Simulation summary

| crystal | symmetry | system | functional | remark | result |
|---|---|---|---|---|---|
| triclinic LiAgIn4Se6I2 | P1 | - | PBEsol+D3(BJ) | doubtful: it includes the strain energy of another functional's geometry | alloy formation enthalpy from the Cm parent compounds AgIn2Se3I and LiIn2Se3I -0.246 meV atom⁻¹ |
| monoclinic SrCa4Ag2(100) slab | P2_1/m | 7.7 Å thick layer | GGA-PBEsol | - | γ_surf 0.61 J/m^2 |